DFT results

Crystal & Space group & Functional & Result \\
\hline
DyIr2B2 & Fddd & r²SCAN & main component V$_{zz}$ of the EFG tensor at B 1.45 ×10²¹ V/m²; asymmetry parameter of the electric field gradient at B 0.90; absolute value of eQV_zz/h at the boron nucleus 1.42 MHz; frequency of the uppermost B NQR line 0.803 MHz \\
hocartite (Ag$_{2}$FeSnS$_{4}$) & - & r²SCAN & magnetic moment per atom 0.00 μB/atom \\